At the SevenNet-0 (machine-learned potential) level, ordered HgS0.25Se0.5Te0.25 [#156] shows a wavenumber of the lowest-lying optical phonon at the Brillouin zone centre (negative if imaginary) of 14.83 cm⁻¹.